Calculated properties

Formula & Symmetry & System & Functional & Remark & Result \\
\hline
Cu2PbO3 & Pmmn & - & r²SCAN & doubtful & lattice constant c 3.940 Å \\
Mo2Ti2S5Se3 & Cm & - & DFT-LDA & doubtful: it includes the strain energy of another functional's geometry & ΔHf -1.09 eV per atom \\
NbTe2 & P-6m2 & - & rev-vdW-DF2 & doubtful: it includes the strain energy of another functional's geometry & ΔHf -0.40 eV per atom \\
LaCaTeSe & P4mm & 2 + 2 superlattice & HSE & - & volume per atom 30.3 Å^3/atom \\